We ran LDA+SOC on N at the O position in Li<sub>8</sub>PtO<sub>6</sub> (R-3) (doped with 16.7% nitrogen) (remark: doubtful: the moment doesn't fit the electron count, so bands are partly filled on this k-mesh) and found that its net spin magnetisation per cell is 0.893 μ_B, its maximum local spin moment is 0.349 μ_B and its maximum magnitude of the site-projected orbital moment is 0.083 μ_B.
We ran GGA-PBEsol on Cr substituting for Sb (3-fold site) in stibnite Sb2S3 (Pnma) (1 in 16) and found that its net spin magnetisation per cell is 3 μ_B and its maximum local spin moment is 3.275 μ_B.
We ran TM on neutral interstitial H in CsGaBiH (P3m1) (36-site supercell) (remark: doubtful) and found that its net spin magnetisation per cell is 0.250 μ_B and its maximum local spin moment is 0.039 μ_B.
We ran DD-r2SCANH on a neutral Cs monovacancy in CsBe<sub>2</sub>I<sub>5</sub> (C2) (32-site supercell) and found that its net spin magnetisation per cell is 1 μ_B and its maximum local spin moment is 0.066 μ_B.
When neutral interstitial O in YCuO<sub>3</sub> (Pnma) (40-site supercell) is calculated with r2SCAN+D3(BJ), the net spin magnetisation per cell is 0.000 μ_B and the maximum local spin moment is 0.456 μ_B.
When Co substituting for Li in LiCaGaN2 (P21/c) (25% Co) is calculated with GGA-PBEsol, the net spin magnetisation per cell is 2 μ_B and the maximum local spin moment is 1.640 μ_B.
When a neutral Tl monovacancy (site 1 of 2) in Tl<sub>6</sub>SI<sub>4</sub> (P4/mnc) (44-site supercell) is calculated with HSE (remark: doubtful), the net spin magnetisation per cell is 1 μ_B.
We ran GGA-PBEsol on Ba at the La position in LaScB<sub>2</sub>O<sub>6</sub> (R-3) (1 out of 4) and found that its net spin magnetisation per cell is 0.998 μ_B and its maximum local spin moment is 0.060 μ_B.